Calculated properties

## single rhodium adatom at an A-type step, with its square microfacet, on Pt(111)
RPBE results
remark: functionals disagree on its spin
ΔE(terrace → step foot): -0.955 eV